DFT results

r2SCAN+rVV10 gives the etch step (*O)2SiF2 + HF(g) → (*O)SiF3 + *OH (HF breaking the Si-O back bond, with a neighbouring group of the surface as the proton's relay; once the site has reacted with 1 HF) on amorphous SiO2 surface bearing 4.1 OH per square nanometre (initial bond lengths at one Si site: Si–F 1.57 and 1.57 Å, Si–O 1.61 and 1.61 Å, cell area 1.45 nm²) (remark: not checked against measurements; one patch of a glass that a learned potential made; one site of one small amorphous model; the surface is metastable, as it has a lower form) an adsorption energy before reaction (negative if bound) of -0.80 eV and a ΔE from the separated reactants to the product of -0.63 eV.
HSE06-D3(BJ)//r2SCAN+rVV10 with a CCSD(T) cluster correction gives the reaction H2O(g) → OH* + H* (dissociative adsorption) at the two atoms of the upper terrace's last dimer (bare Si and bare Si) on otherwise H-covered Si(001)-2×1 with rebonded SB steps (4.73 nm² cell) (remark: not checked against measurements) an adsorption energy before reaction (negative if bound) of -0.49 eV and a ΔE_rxn from the separated reactants to the product of -2.56 eV.